Computed values

## trigonal BeCaPH (P3m1)
HSE06 results
calculated direct band gap: 3.07 eV

## Ca2InOsO6 (P21/c)
HSE06 results
calculated direct band gap: 2.42 eV

## tetragonal SnGa<sub>2</sub>MgN<sub>4</sub> (I-42m)
HSE06 results
calculated direct band gap: 2.40 eV
calculated electronic band gap E<sub>g</sub> with SOC included: 2.39 eV

## Ruddlesden-Popper SnBa<sub>2</sub>O<sub>4</sub>
HSE06 results
calculated direct band gap: 4.82 eV

## cubic TlLiCs<sub>2</sub>F<sub>6</sub> (Fm-3m)
HSE06 results
calculated direct band gap: 5.45 eV
calculated electronic band gap E<sub>g</sub> with SOC included: 5.43 eV

## monoclinic SnBa<sub>2</sub>S<sub>4</sub> (P2<sub>1</sub>/c)
HSE06 results
calculated direct band gap: 3.02 eV
calculated electronic band gap E<sub>g</sub> with SOC included: 3.01 eV

## orthorhombic Pa<sub>2</sub>CeO<sub>7</sub> (Immm)
HSE06 results
calculated direct band gap: 2.51 eV
density: 10.12 g/cm³
ΔE vs. competing phases: 178 meV/atom

## trigonal MgEu<sub>2</sub>H<sub>6</sub> (P-3m1)
HSE06 results
calculated direct band gap: 2.16 eV

## monoclinic Ti<sub>3</sub>Bi<sub>4</sub>O<sub>12</sub> (Cc)
r2SCAN+U results
calculated direct band gap: 3.02 eV

## hexagonal InGdO<sub>3</sub> (P6<sub>3</sub>cm)
HSE06 results
calculated direct band gap: 3.67 eV

## rhombohedral Sr<sub>2</sub>BaSb<sub>2</sub>O<sub>8</sub> (R-3m)
HSE06 results
calculated direct band gap: 4.45 eV

## chalcopyrite BeSnAs2 (I-42d)
HSE06 results
calculated direct band gap: 1.55 eV